## Pt3Sc2Zn (space group P-3m1)
HISS+SOC results
density of states within about 0.2 eV of the Fermi level: 0.446 states/eV per atom

## Co2NiPt (space group P4/mmm)
r²SCAN results
density of states within about 0.2 eV of the Fermi level: 0.708 states/eV per atom
mean Fermi velocity: 4.249 10⁵ m/s
spin polarisation near the Fermi level: -63.07 %
largest spin moment on one atom: 2.088 μB

## CrCu3 (space group Fm-3m)
rSCAN results
remark: not the ground state
density of states within about 0.2 eV of the Fermi level: 0.387 states/eV per atom
mean Fermi velocity: 6.876 10⁵ m/s
spin polarisation near the Fermi level: -10.77 %
largest spin moment on one atom: 3.287 μB

## CrPt2Pd (space group P4/mmm)
LDA results
density of states within about 0.2 eV of the Fermi level: 1.200 states/eV per atom
mean Fermi velocity: 2.899 10⁵ m/s
spin polarisation near the Fermi level: 59.47 %
largest spin moment on one atom: 2.664 μB